Calculated properties

rhombohedral Al$_{2}$CS (R3m), -3% (0001) biaxial strain, out-of-plane dimension fixed by DFT-PBEsol → calculated E$_{g}$ 0.50 eV
rhombohedral thallium bismuth sulfide (R-3m) by RPBE → calculated E$_{g}$ 0.71 eV [experiment: band gap 0.4 eV]